Computed values

Crystal, Case, Method, Remark, Smallest bond length d(Hf–O) [angstrom], Distance from Hf to its farthest bonded O neighbor [angstrom], Hafnium–fluorine bond distance to the adsorbate [angstrom]
bare (-111) surface of monoclinic HfO2, "surface Hf atom (bonded to 6 O, and to F of the adsorbate; 1.1 Å below the adsorbate-free surface's top heavy atom) beside intact adsorbed ClF3, surface concentration Γ = 0.76 nm⁻²", r2SCAN+rVV10, "at best metastable, as a reacted form is lower", 2.06, 2.32, 2.20